Calculations on Pd2FePt3Co2Ni2 [I4mm, tetragonal] with PET-OMat-S (machine-learned potential) yield a bulk modulus of 182 GPa.
Calculations on NbSnS3Se [Ima2, orthorhombic] with DFT-r2SCAN yield a density of 4.388 g/cm³, a mean distance to the nearest neighbour of 2.469 Å, a lattice constant a of 7.620 Å, a lattice constant b of 10.79 Å, a lattice constant c of 7.118 Å and a mean distance from Nb to its 6 nearest neighbours of 2.517 Å.
Calculations on a neutral vacant platinum site (VPt) (next to 5 Pd and 7 Pt) in Pt4Pd3 [Immm, orthorhombic] (35 atoms per supercell) with DFT-PBEsol yield a density of states within about 0.4 eV of the Fermi level of 1.555 states/eV per atom.
With r2SCAN+D3(BJ), we obtain for a sheet of TiSnS3Se [Cm, monoclinic] (2-layer-thick film) (remark: doubtful) an ionization energy of 6.47 eV.
With PBEsol+SOC, we obtain for the (11-20) surface of SrRuFeO6 [P312] (5.0 Å film) a largest spin moment on one atom of 2.890 μB and a largest orbital moment on one atom, in size of 0.015 μB.
With PET-OMat-S (machine-learned potential), we obtain for a silver-for-indium substitution (AgIn) in MgPd3In3 [R-3m, rhombohedral] (sublattice concentration 1/12) a substitution energy of 0.28 eV.
With DFT (LDA), we obtain for Ga4Al2As3P3 [C2, monoclinic] a hole mass (harmonic mean over directions) of 0.196 m_e and an energy of mixing from Ga2AlP3 and Ga2AlAs3 in the I-4m2 structure of 3.674 meV/atom.
Calculations on a neutral Co vacancy (next to 12 Co) in Co7Ga [Fm-3m] (32-atom cell, Ga-rich) with DFT-PBEsol yield a formation energy of 2.17 eV.
Calculations on ScTeSe4 [C2/m, monoclinic] with r2SCAN+D3(BJ) yield a density of states within about 0.2 eV of the Fermi level of 0.472 states/eV per atom.
With DFT-PBEsol, we obtain for Cd3Sn2PbAs3Sb3 [Cm, monoclinic] a formation energy of 0.02 eV per atom.
Calculations on a nickel-for-silicon substitution (NiSi) in CaIrAl4Si2 [P4/mmm, tetragonal] (sublattice concentration 1/8) with PET-OMat-S (machine-learned potential) yield a substitution energy of -0.54 eV.
Calculations on Ti3W(001) surface [Cmcm, orthorhombic] (6.6 Å thick film) with vdW-DF-cx yield a work function of 4.56 eV.
Calculations on K2MgSnTe4 [I-42m] with SOGGA yield an electron effective mass of 0.30 electron masses.
Calculations on Y2FeC2(001) surface [C2/m, monoclinic] (11.3 Å thick film) with DFT-PBEsol yield a magnetic moment of 0.24 μB per atom.
Calculations on ordered PbS0.4Se0.6 [C2/m, monoclinic] with DFT-PBEsol yield a lattice constant a of 7.366 Å, a lattice constant b of 4.261 Å and a lattice constant c of 17.57 Å.
Calculations on LiInSe2 [R-3m, rhombohedral] with PET-OMAD-S (machine-learned potential) yield a volume of 21.1 Å³ per atom.
Calculations on Sn5S6 [C2/m] with r2SCAN+rVV10 yield a formation energy of -0.51 eV per atom.
Calculations on Y3NiCu2Al3(10-10) surface [P-62m, hexagonal] (6.0 Å thick film) with HSEsol (remark: doubtful) yield a density of states within about 0.2 eV of the Fermi level of 0.738 states/eV per atom.
Calculations on Y3IrPd2Al3 [P-62m, hexagonal] with DFT-HSE06 yield a computed band gap of 0.00 eV.
With DFT-HSE06, we obtain for the (10-10) surface of SrIrRh2Ga4 [R-3m] (6.1 Å film) a density of states within about 0.2 eV of the Fermi level of 0.418 states/eV per atom.
Calculations on Cd4Hg2SeSTe4 [C222, orthorhombic] with PET-OMat-S (machine-learned potential) yield a transverse speed of sound in a polycrystal of 1.513 km/s and an elastic Debye temperature of 156.7 K.
With DFT-PBEsol, we obtain for Cd substituting for Cu (site 1 of 2) in AuCu3 [I4/mmm] (1 in 24) a density of states within about 0.4 eV of the Fermi level of 0.296 states/eV per atom.
Calculations on a neutral vacant vanadium site (Va_V) (site 2 of 3) in WV3SeTe7 [R3m, rhombohedral] (36-atom cell, chemical potentials of the pure elements) with SOGGA (remark: doubtful: it includes the strain energy of another functional's geometry) yield a formation energy of 2.30 eV.
With PBEsol+DMFT, we obtain for Mo substituting for V in D022 VPd3 [I4/mmm] (20% Mo) a largest lasting moment of a d shell in the paramagnet of 1.210 μB and a largest instantaneous moment of a d shell of 2.259 μB.
Calculations on a neutral vacant gadolinium site (VGd) in CsGdS2 [P63/mmc, hexagonal] (32-atom cell, chemical potentials of the pure elements) with DFT-r2SCAN yield a formation energy of 10.46 eV.
Calculations on IrCo5Ni [I4mm, tetragonal] with BLYP yield a density of states within about 0.2 eV of the Fermi level of 1.260 states/eV per atom, a spin polarisation near the Fermi level of -43.01 % and a largest spin moment on one atom of 1.638 μB.
Calculations on a titanium-for-scandium substitution (TiSc) (12-fold site) in Sc3Rh [Pnma, orthorhombic] (sublattice concentration 1/24) with SOGGA (remark: doubtful: it includes the strain energy of another functional's geometry) yield a substitution energy of 0.52 eV.
With DFT-r2SCAN, we obtain for a neutral yttrium interstitial (Y_i) in Mg3Y3PtCuAl [P3, trigonal] (27-atom cell, chemical potentials of the pure elements) a formation energy of 2.99 eV.
Calculations on a bismuth-for-nickel substitution (BiNi) in HfNi2Si2 [I4/mmm, tetragonal] (sublattice concentration 1/10) with DFT-HSE06 yield a density of states within about 0.4 eV of the Fermi level of 0.272 states/eV per atom.
Calculations on RuCoCuAl [F-43m, cubic] with DFT-PBEsol yield a bulk modulus of 202 GPa.
Calculations on a neutral vacant tantalum site (VTa) in AlZrTaO6 [P42nm, tetragonal] (36 atoms per supercell) with GAM yield a net spin moment of the cell of 5.002 μB and a largest spin moment on one atom of 0.998 μB.
With DFT-HSE06, we obtain for TaNb2O6(100) surface [P42/mnm, tetragonal] (9.8 Å thick film) a computed band gap of 1.35 eV.